CaTi2O4-type MgAl2O4, As(Al) center, 1/20 substitution; HSE06; energy of substitution 7.4 eV
HfSn2S6 [P-3m1, No. 164], As(S) center (site 1 of 3), 1/24 substitution; HSE06+D3(BJ) (remark: doubtful: it includes the strain energy of another functional's geometry); energy of substitution 2.5 eV